{"compound": "TiNbVO6", "space_group": "P21", "method": "r²SCAN", "remark": "the magnetic order is undecided", "largest atomic magnetic moment [Bohr magnetons]": 1.45, "saturation magnetization [T]": 0.24, "energy advantage of parallel spin alignment over the best alternative arrangement [meV per magnetic atom]": -1}
{"compound": "W5B4C3", "space_group": "P-6m2", "method": "r²SCAN", "E_compound − E_competing phases [meV atom⁻¹]": 10, "density of states at the Fermi level [per eV per atom]": 0.11}
{"compound": "SrSnS3", "space_group": "Pnma", "method": "HSE06+D3", "calculated band-gap energy [eV]": 1.63}
{"compound": "beta-Cd3TeO6", "method": "HSE06", "net magnetization [μB per atom]": 0.00}
{"compound": "Fe9O10", "space_group": "P-1", "method": "r2SCAN+U, with HSE06's ε∞", "static ε_r": 17.4}
{"compound": "HfCuSi", "space_group": "Pnma", "method": "PBEsol", "crystallographic density D_x [g/cm3]": 10.13, "E_compound − E_competing phases [meV atom⁻¹]": -39, "density of states at the Fermi level [per eV per atom]": 0.42}
{"compound": "ZnTiWO6", "space_group": "P3", "method": "HSE06", "formation energy from the elements [eV/atom]": -2.30}
{"compound": "ZrTeSe2", "space_group": "Pnma", "method": "HSE06", "calculated smallest valence-to-conduction band separation at the same k-point [eV]": 0.78, "calculated energy gap including spin-orbit interaction [eV]": 0.55}
{"compound": "Zn2GaAl", "space_group": "R-3m", "method": "r2SCAN+rVV10", "r.m.s. velocity on the Fermi surface [10⁵ m/s]": 13.28, "minimum plasma energy ħω_p over all directions [eV]": 9.35, "ρλ product [10⁻¹⁶ Ω m²]": 7.6, "resistivity times electron mean free path along the axis where the product is smallest [10⁻¹⁶ Ω m²]": 7.3, "worst-axis ρλ product [10⁻¹⁶ Ω m²]": 7.8, "ω_p (E ∥ a) [eV]": 9.35}
{"compound": "Pt2CuAl6", "space_group": "P-3m1", "method": "r2SCAN, from the optical spectrum", "plasma frequency of the Drude term [eV]": 6.92}
{"compound": "NaLiMo2O2Br2F8", "space_group": "P-1", "system": "(10-2) surface", "method": "r2SCAN+rVV10", "surface energy per unit area [J/m2]": 0.20}
{"compound": "2H-ZnS", "system": "gap: G0W0, wavelength: 193, thickness: 500", "method": "r²SCAN", "calculated Kane energy E_P of the lowest direct interband transition [eV]": 7.01}
{"compound": "PbLa2Te4", "space_group": "I-42d", "method": "optB86b-vdW", "mean atomic volume [Å^3/atom]": 32.4}
{"compound": "Ca3ThTl2Pb6", "space_group": "P-3m1", "method": "r2SCAN+rVV10", "bulk modulus B_0 [GPa]": 43}
{"compound": "ZrRhIn", "space_group": "P-62m", "method": "r²SCAN", "crystallographic density D_x [g/cm3]": 9.09, "E_compound − E_competing phases [meV atom⁻¹]": 28, "atomization energy per atom [eV/atom]": 5.23, "density of states at the Fermi level [per eV per atom]": 0.69}
{"compound": "NaCu3O2", "space_group": "Ibam", "system": "temperature: 900, bands: hse06, carriers: electrons, doping: 19", "method": "AMSET without the carriers' screening of phonons (r2SCAN's bands fitted to HSE06's, with spin-orbit coupling)", "AMSET-calculated electron mobility μ_e at 900 K [cm²/Vs]": 4, "electron drift mobility along the second-best axis at T = 900 K from AMSET [cm²/Vs]": 4, "Fröhlich scattering fraction for electrons in the impurity-free crystal at 900 K [%]": 94, "Fröhlich scattering rate for electrons in the pristine material at 900 K [per ps]": 347.1, "electron drift mobility μ computed using AMSET at a carrier density of 10¹⁹ cm⁻³ and 900 K [cm²/Vs]": 4, "σ (AMSET, n_e = 10¹⁹ cm⁻³, T = 900 K) [S/cm]": 6}
{"compound": "Zn2SiSe4", "space_group": "I-4", "method": "r2SCAN+rVV10", "formation energy from the elements [eV/atom]": -0.68}
{"compound": "ErScZr2Ru4", "space_group": "P4/mmm", "system": "(104) surface", "method": "r²SCAN", "surface energy per unit area [J/m2]": 2.21}
{"compound": "Ti3BeB5", "space_group": "R32", "method": "PBEsol", "electrical resistivity of a square nanowire 8 nm wide at 300 K [μΩ·cm]": 19.6}
{"compound": "Cu3ZnS4", "space_group": "P-43m", "method": "r²SCAN", "bulk modulus B_0 [GPa]": 88}
{"compound": "Zr2TiAu4", "space_group": "I4/mmm", "method": "r²SCAN", "net magnetization [μB per atom]": 0.10}
{"compound": "Sc2SiS", "space_group": "I41/amd", "system": "pair: S Si", "method": "a learned potential", "minimum ΔE_swap for one atom pair (MLIP energies and geometries, no DFT relaxation) [eV]": 0.31, "lowest alternative site-ordering energy with the crystal as zero, by MLIP on cells optimised with the MLIP and not DFT (smallest cells, or any cell when clearly below zero) [meV atom⁻¹]": 8}
{"compound": "Zn3TeS2", "space_group": "Cc", "method": "perturbation theory (r2SCAN)", "ion-clamped dielectric constant passed to AMSET": 6.3}
{"compound": "Sr4Be2GeSi3O14", "space_group": "Cm", "method": "r²SCAN", "bulk modulus B_0 [GPa]": 109}